Simulation summary

Calculations on the reaction Ni(EtCp)2* → Ni(EtCp)* + (EtCp)* on Al/Ni-terminated NiAl(110) precovered with 4.9 C2H5 per nm² (simulation cell of 1.64 nm² in the surface plane) with r2SCAN+rVV10//rev-vdW-DF2 (remark: the same calculation in rev-vdW-DF2 missed its lab check on clean surfaces' barriers; only an estimate, as no saddle converged; the clean surface's value is doubtful) yield an energy of the transition state less that on the clean surface, both relative to the gas of 1.12 eV.

With r2SCAN ΔSCF on r2SCAN+rVV10 geometries, we obtain for a C atom (in C8H25HfN4; bonded to 3 H and N; C-N 1.44 Å; one of 6 alike) of reacted Hf(NMe2)4 (turned into C8H25HfN4 (with H from the slab, on O)) on Si₀.₅Ge₀.₅(100) with OH and H coadsorbed at the Si and Ge sites, respectively, of every dimer, on alternate sides of the row (θ = 0.82 nm⁻²) (remark: not checked against measurements; one random arrangement of the alloy; other products may be lower) a core-level C 1s binding-energy shift (relative to C bonded to 3 H and N in gaseous Hf(NMe2)4, a mean over 8 such atoms) of -0.67 eV, an initial-state part of the C 1s shift (relative to C bonded to 3 H and N in gaseous Hf(NMe2)4, a mean over 8 such atoms) of 0.31 eV and a final-state (screening) part of the C 1s shift (relative to C bonded to 3 H and N in gaseous Hf(NMe2)4, a mean over 8 such atoms) of -0.98 eV.

Calculations on the aqueous cleavage of the Si-N bond of SiH(OH)2-NHSiH3 (a cluster model of silicon nitride) by HO2⁻ (keeping its O-O bond) (3 further explicit waters, etchant at 1 mol/L, associative path) with ωB97M-V/SMD//B3LYP-D4 (remark: this method missed its lab check) yield a Gibbs energy of the reactant complex relative to the separated reactants (25 °C) of -10.7 kJ/mol, a Gibbs energy of the first transition state relative to the separated reactants (Si-O forms, 25 °C) of 17.4 kJ/mol, a Gibbs energy of the first intermediate relative to the separated reactants (adduct, 25 °C) of 6.4 kJ/mol, a Gibbs energy of the second transition state relative to the separated reactants (H transfer, 25 °C) of 25.4 kJ/mol, a Gibbs energy of the second intermediate relative to the separated reactants (adduct, 25 °C) of 12.3 kJ/mol and a Gibbs energy of the third transition state relative to the separated reactants (Si-N breaks, 25 °C) of 12.6 kJ/mol.

With ωB97X-V, we obtain for the transition state of the gas-phase ligand exchange Co(CH2CHCH2)(CO)3 + BCl3 → CoCl(CO)3 + BCl2CH2CHCH2 (singlet path, step 2 of 2) a Co-C distance (bond that the reaction breaks) of 2.10 Å, a Co-C Mayer bond order (bond that the reaction breaks) of 1.10, a B-Cl distance (bond that the reaction breaks) of 3.74 Å, a B-Cl Mayer bond order (bond that the reaction breaks) of 0.03, a Co-Cl distance (bond that the reaction forms) of 2.26 Å and a Co-Cl Mayer bond order (bond that the reaction forms) of 0.88.

With harmonic transition-state theory on RPBE//rev-vdW-DF2, we obtain for the reaction Ti(CH3)Cp2* → TiCp2* + CH3* on N/Ti-terminated TiN(100) (remark: the barrier may be far too high, as the path may not begin at the reactant's lowest pose) a log10 of the forward rate constant in s⁻¹ (200 °C) of 0.6, a log10 of the forward rate constant in s⁻¹ (300 °C) of 2.7, a log10 of the forward rate constant in s⁻¹ (400 °C) of 4.2 and a log10 of the backward rate constant in s⁻¹ (300 °C, per site at unit coverages) of 4.7.

With HSE06, we obtain for a pair made of Si incorporated on the B sublattice and an As antisite on the B site in zinc blende boron arsenide (global-minimum configuration found for each charge state) (remark: not checked against measurements) a change in formation energy at a hydrostatic volume change of -1.5% (charge -1, Fermi level at the valence band top) of 414 meV, a change in formation energy at a hydrostatic volume change of +1.5% (charge -1, Fermi level at the valence band top) of -406 meV, a change in formation energy at -2% biaxial strain in the (001) plane in the most favourable orientation (charge -1, Fermi level at the valence band top) of 530 meV, a change in formation energy at +2% biaxial strain in the (001) plane in the most favourable orientation (charge -1, Fermi level at the valence band top) of -1157 meV, a change in formation energy at -1% strain under uniaxial stress along [110] in the most favourable orientation (charge -1, Fermi level at the valence band top) of 77 meV and a change in formation energy at +1% strain under uniaxial stress along [110] in the most favourable orientation (charge -1, Fermi level at the valence band top) of -288 meV.

With HSE06 on r2SCAN+rVV10 geometries, we obtain for Lu-doped monoclinic ZrO₂ (P21/c) with Lu on 6.25% of cation sites and charge-compensating vacancies on 1.56% of O sites (-2% biaxial strain relative to the polar phase's (001) plane, lowest-energy orientation for this phase, one Zr₃₀Lu₂O₆₃ SQS cell) (remark: not checked against measurements) an energy relative to the polar Pca21 film of -40.8 meV per formula unit.

With DD-PBE0 on HSE06 geometries, we obtain for a pair made of H at an interstitial site and Sc incorporated on the Al sublattice in w-aluminum nitride (q = 0, S = 1/2, approximate Cs symmetry) (remark: this charge is never the stable one) a net spin on all the Al atoms of 0.06 electrons, a net spin on all the H atoms of 0.52 electrons, a net spin on all the N atoms of 0.39 electrons and a net spin on all the Sc atoms of 0.02 electrons.

Calculations on a single silver atom on the (0001) face of osmium with r2SCAN+rVV10 (remark: this method missed its lab check on metal adatoms) yield an adsorption energy from the free atom (negative if bound) of -3.127 eV.

With harmonic transition-state theory on optB88-vdW//rev-vdW-DF2, we obtain for the reaction Ir(MeCp)(cod)* → Ir(cod)* + (MeCp)* on Ir(211) precovered with 5.5 H per nm² (1.82 nm² cell, cod: 1,5-cyclooctadiene) (remark: the same calculation in rev-vdW-DF2 missed its lab check on clean surfaces' barriers; any barrier to entering the layer is left out; may be too fast, as any rise to the separated fragments isn't counted) a log10 of the reaction probability per collision from the gas (300 °C, if the layer doesn't block it) of 0.0.

With PBEsol on r2SCAN geometries, we obtain for Mn migration by the vacancy mechanism in OsAl in Pm-3m (on Al's site, paired with a vacancy of Al) (remark: not checked against measurements; in the lowest pair an atom of Os has filled the Al vacancy and left its own site empty) a solute-vacancy binding energy (positive if they attract) of 0.01 eV.

Calculations on P at a vacancy trap on the Ni sublattice of Ni₃Al (trinickel aluminide) in Pm-3m (P with 8 Ni and 4 Al neighbors, including Ni vacancy formation, chemical potentials from gaseous P2 for P and the pure element for Ni) with RPBE on rescaled r2SCAN geometries (remark: not checked against measurements; run without spin, though r2SCAN would give the crystal moments) yield a solution energy (without zero-point energy) of -1.56 eV and a solution energy (with zero-point energy from r2SCAN) of -1.54 eV.